With DFT-r2SCAN, we obtain for Sc3Zr3MnSb2 (P-62m) a saturation magnetic polarisation J$_s$ of 0.076 T and a spin polarization at the Fermi level of 33 %.

With r2SCAN+U, we obtain for Ca$_2$CoTiO$_6$ (P2$_1$/c) a net spin moment of 0.00 Bohr magnetons per atom.